DFT results

An O atom (neighbours Zn at 1.95 Å (which has 4 O), Ga at 2.14 Å (5 O), In at 2.19 Å (6 O), In at 2.24 Å (6 O); H at 2.24 Å; 2.24 Å from the defect) at interstitial H (charge 0; as H on metal; nearest metals Zn at 1.7 Å, In at 2.6 Å, In at 2.7 Å, Zn at 3.0 Å and Ga at 3.0 Å) in a-InGaZnO (In:Ga:Zn = 3:1:2) was studied in r²SCAN (remark: a learned potential made the glass; the structure isn't a minimum in HSE06; this form is never the stable one in HSE06), where its site-projected s spin magnetisation (PAW sphere) equals 0.004 electrons and its α minus β p-electron population in the atom's PAW sphere equals 0.085 electrons. Within harmonic transition-state theory on RPBE//rev-vdW-DF2, the reaction Ir(cyclo[CCHCHCHCH])* → Ir* + cyclo[CCHCHCHCH]* on Si-terminated IrSi(011) (axes b < a < c) (remark: the saddle has no imaginary mode on a rigid slab) is found to have a log10 of the forward rate constant in s⁻¹ at 200 °C of -4.6, a log10 of the forward rate constant in s⁻¹ at 300 °C of -1.5, a log10 of the forward rate constant in s⁻¹ at 400 °C of 0.6 and a log10 of the site-normalized backward rate constant in s⁻¹ at unit coverages, 300 °C of 8.5. the gas-phase reaction Y(iBu)3 → YH(iBu)2 + Me2C=CH2 was studied in transition-state theory on CCSD(T)//PBE0-D3(BJ) (remark: not checked against measurements; the saddle lies below the separated products), where its log10 k∞ (s⁻¹) at 200 °C equals 5.9, its log10 k∞ (s⁻¹) at 300 °C equals 7.2 and its log10 k∞ (s⁻¹) at 400 °C equals 8.1. A Ga atom (neighbours O at 1.81, 1.87 and 1.89 Å; H at 1.61 Å; nearest metal Ga at 3.16 Å; 1.61 Å from the defect) at an O vacancy holding one H (charge 0; as H on metal; the missing O was bonded to 3 Ga; nearest metals Ga at 1.8 Å, Ga at 1.9 Å, Ga at 2.1 Å, Ga at 3.1 Å and Ga at 3.3 Å) in Ga2O3 in the amorphous phase was studied in HSE06 on r2SCAN geometries (remark: a learned potential made the glass; this form is never the stable one in HSE06), where its site-projected s spin magnetisation (PAW sphere) equals 0.042 electrons, its α minus β p-electron population in the atom's PAW sphere equals 0.050 electrons and its local d spin magnetization in the PAW sphere equals 0.007 electrons. a free pair of neutral selenium and tungsten atoms (lowest-energy state found, zero impact parameter, as a function of c.m. collision energy) was studied in scalar-relativistic ωB97M-V (remark: not checked against measurements; lacks spin-orbit coupling, which matters here), where its turning-point distance for a collision energy of 1 eV equals 1.771 angstrom, its turning-point distance for a collision energy of 3 eV equals 1.715 angstrom, its turning-point distance for a collision energy of 10 eV equals 1.591 angstrom, its turning-point distance for a collision energy of 30 eV equals 1.407 angstrom, its turning-point distance for a collision energy of 100 eV equals 1.150 angstrom and its turning-point distance for a collision energy of 300 eV equals 0.908 angstrom. Within HSE, an O vacancy in amorphous Ga-Zn oxide (Ga:Zn = 2:1) (mean over samples) (remark: a learned potential made the glass; not checked against measurements) is found to have a percolation barrier for migration, referenced to the deepest site, charge +2 of 1.62 eV. Within ωB97X-D3(BJ), the gas-phase ligand-exchange reaction Ta(CH3)3Cl2 + Al(CH3)3 → Ta(CH3)4Cl + Al(CH3)2Cl is found to have a change in entropy from reactants to products at 298 K and 1 bar of 20.7 J/(mol K) and a ZPE contribution to the enthalpy of reaction of -0.6 kJ mol⁻¹. The reaction Si-N + NH3 → Si-NH2 + H-N of one molecule with one Si-N bond in Si3N4 glass (attack at Si 4-fold coordinated by N, leaving N 3-fold coordinated by Si at 118° and 132° to the reacting bond, one 1.65 Å bond chosen for low TS and product energies) was studied in r2SCAN+rVV10 (remark: a learned potential made the glass), where its change in zero-point energy on forming the prereaction complex from the gas-phase molecule and the empty glass equals 0.13 eV. C on Si's site next to Mg on Si's site in 4H-SiC (P63mc) (4H polytype, charge 0, C1 but nearly Cs symmetry, local vibrational mode: the 2nd highest of 4) was studied in PBEsol at r2SCAN's lattice (remark: the ground state's spin is unsure; may lie within the host's longitudinal optical band), where its mode frequency (harmonic) equals 979 cm^-1. Within scalar-relativistic r2SCAN, a free pair of neutral krypton and xenon atoms (lowest electronic state obtained, classical binary collision, repulsive part of the potential only, krypton on xenon at rest, incident energy in the lab frame) (remark: this method missed its lab check on noble gases' repulsion below 80 eV) is found to have a nuclear contribution to the stopping cross section at 164 eV of 471 eV Å², a nuclear contribution to the stopping cross section at 491 eV of 825 eV Å², a nuclear contribution to the stopping cross section at 1638 eV of 1450 eV Å² and a nuclear contribution to the stopping cross section at 4915 eV of 2270 eV Å². Within HSE06 on r2SCAN geometries, a Ga atom (neighbours O at 1.84, 1.85, 1.88 and 1.89 Å; nearest metal Zn at 2.98 Å; 3.36 Å from the defect) at interstitial H (charge +1; as a hydroxyl; nearest metals Zn at 2.3 Å, In at 2.7 Å, In at 2.7 Å, In at 2.8 Å and Zn at 3.0 Å) in amorphous InGaZnO4 (cooled at 3 K/ps) (remark: such values missed their lab check; a learned potential made the glass) is found to have a ⁷¹Ga C_Q of -19.8 MHz and an electric field gradient asymmetry parameter of 0.47. gaseous VO(OMe)3 (name: trimethoxooxovanadium) was studied in binary-encounter-Bethe (BEB) theory on Hartree-Fock orbitals with an ωB97M-V threshold (remark: not checked against measurements; Hartree-Fock's electronic state may differ from DFT's), where its total electron ionization cross section at 100 eV equals 16.4 Å², its total electron ionization cross section at 200 eV equals 14.0 Å², its total electron ionization cross section at 500 eV equals 8.68 Å² and its total electron ionization cross section at 1000 eV equals 5.38 Å².